formula; symmetry; case; measured; functional; remark; surface energy [J/m²]
tetragonal Ru-Ni-Al compound Ru2NiAl2(110) surface; I4mm; 6.2-Å-thick slab; -; optB86b-vdW; doubtful: it includes the strain energy of another functional's geometry; 2.3
tetragonal Ta-V-Mo compound Ta2VMo3(101) surface; P4/mmm; 6.0-Å-thick slab; -; HSEsol; doubtful: it includes the strain energy of another functional's geometry; 3.6
hexagonal LaSeF(11-20) surface; P63/mmc; 6.3-Å-thick slab; -; r²SCAN; -; 0.9
monoclinic platinum palladium arsenide (PtPd8As2); C2/m; (110) surface plane, 7.7-Å-thick slab; -; GGA-PBEsol; -; 1.6
trigonal Rh-Au-Zn compound Rh2Au3Zn4(10-10) surface; P-3m1; 14.8-Å-thick slab; -; r2SCAN+D3(BJ)+SOC; doubtful: it includes the strain energy of another functional's geometry; 2.0
tetragonal manganese aluminum silicide (Mn2AlSi); P4/mmm; (110) surface plane, 6.1-Å-thick slab; -; r²SCAN; -; 1.1
orthorhombic Ba-Cd-Bi compound Ba2CdBi2(100) surface; Cmc21; 10.0-Å-thick slab; -; HSEsol; doubtful: it includes the strain energy of another functional's geometry; 0.6
monoclinic Ba-Ga compound Ba3Ga2(110) surface; C2/c; 18.4-Å-thick slab; -; HSE; doubtful: it includes the strain energy of another functional's geometry; 0.4
tetragonal Yb-Pb compound YbPb(110) surface; P4/mmm; 7.5-Å-thick slab; -; MACE-MPA-0 (machine-learned potential); -; 0.6
BaGaAl; P4/nmm; (100) surface, 4.4 Å film; -; optB88-vdW; doubtful: it includes the strain energy of another functional's geometry; 0.7
orthorhombic Ta2CN(110) surface; Cmc21; 12.4-Å-thick slab; -; HSE; doubtful: it includes the strain energy of another functional's geometry; 2.9
tetragonal Ag-Cu compound AgCu(100) surface; P4/nmm; 4.3-Å-thick slab; -; r²SCAN; -; 1.3
V4Al5; I4/mmm; (001) surface, 7.1 Å film; -; r²SCAN; -; 1.9
tetragonal Ta-W compound Ta2W3(110) surface; P4/mmm; 9.0-Å-thick slab; -; optB88-vdW; doubtful: it includes the strain energy of another functional's geometry; 3.1
cubic tin oxide (SnO2); Fd-3m; (001) surface plane, 4.5-Å-thick slab; -; DFT-LDA; doubtful: it includes the strain energy of another functional's geometry; 1.2
orthorhombic Sc-Pd-Cu compound ScPdCu(100) surface; Cmcm; 6.4-Å-thick slab; -; MACE-MPA-0 (machine-learned potential); -; 1.3
monoclinic strontium technetium oxide (SrTcO3); C2/m; (110) surface plane, 10.4-Å-thick slab; -; HSE; -; 0.8
tetragonal Sr-Au-Zn-Sn compound SrAu2ZnSn(100) surface; I-4m2; 8.8-Å-thick slab; -; DFT-LDA; doubtful: it includes the strain energy of another functional's geometry; 1.1
tetragonal Mg-Pt-Cu compound Mg4Pt5Cu(101) surface; P4/mmm; 11.6-Å-thick slab; -; MACE-MPA-0 (machine-learned potential); -; 1.7
LaPtAs; P-6m2; (11-20) surface, 4.3 Å film; -; GGA-PBEsol; -; 1.3
tetragonal CrCuSr2O3S(100) surface; P4/nmm; 9.7-Å-thick slab; -; GGA-PBEsol; -; 1.0
SrCaO2; P4/mmm; (110) surface, 7.4 Å film; -; rigid-ion Morse (force field); -; 0.6
tetragonal Hf-Ti-Rh compound Hf5TiRh4(101) surface; P4/mmm; 9.6-Å-thick slab; -; r2SCAN+SOC; doubtful: it includes the strain energy of another functional's geometry; 2.4
cubic Sc-Ti-Ir-Ni compound ScTiIrNi(110) surface; F-43m; 6.6-Å-thick slab; -; rMS-RPBEl; doubtful: it includes the strain energy of another functional's geometry; 1.6
monoclinic BaSI(010) surface; C2/m; 12.7-Å-thick slab; -; GGA-PBEsol; -; 0.3
tetragonal Au-Cu compound Au4Cu(101) surface; I4/mmm; 11.3-Å-thick slab; Cu0.2Au0.8 (alloy): mean surface energy 1.14 J/m² (1123 K); DFT-LDA; doubtful: it includes the strain energy of another functional's geometry; 1.8
hexagonal La-Ru-In compound LaRuIn(10-10) surface; P-62m; 12.9-Å-thick slab; -; HISS; doubtful: it includes the strain energy of another functional's geometry; 0.9
tetragonal Cu-Sn compound CuSn4(101) surface; P4/nbm; 8.6-Å-thick slab; -; N12; doubtful: it includes the strain energy of another functional's geometry; 0.5
monoclinic hafnium zirconium nitride (HfZr5N5); C2/m; (100) surface plane, 9.6-Å-thick slab; -; PET-OMat-S (machine-learned potential); -; 2.6
hexagonal Sc-Pt-Ga compound Sc3PtGa5(10-10) surface; P-62m; 17.2-Å-thick slab; -; r²SCAN; -; 1.6
MgZr3Co2; P4/mmm; (110) surface, 4.3 Å film; -; r²SCAN; doubtful: it includes the strain energy of another functional's geometry; 1.4
tetragonal Ti4GeSi(101) surface; P4/mcc; 7.7-Å-thick slab; -; HSE; doubtful: it includes the strain energy of another functional's geometry; 2.2